Calculated properties

TiIrZn2 [Pmmn], V_Zn^0
functional: r²SCAN with the RPA's correction
energy of a vacancy of Zn with the RPA's correction: 1.62 eV

B2 AuZn [Pm-3m], neutral Zn vacancy
functional: r²SCAN with the RPA's correction
energy of a vacancy of Zn with the RPA's correction: 0.94 eV

Zn3MoN4 [Pmn21], neutral Zn vacancy
functional: r²SCAN with the RPA's correction
energy of a vacancy of Zn with the RPA's correction: 5.33 eV